Calculated properties

amorphous SiO2, one CO molecule, at one cell's bottleneck, in a ring of 9 Si and 9 O atoms, centred 2.56 Å from the nearest atom of the undisturbed glass, closest contact C to O 2.74 Å / r2SCAN+rVV10 (remark: not checked against measurements; a learned potential made the glass) / barrier to permeation (highest point of the easiest path through the glass, relative to the free gas) -0.02 eV / barrier to diffusion (highest point of the easiest path through the glass, relative to the lowest site) 0.27 eV / zero-point correction to the barrier to permeation 0.03 eV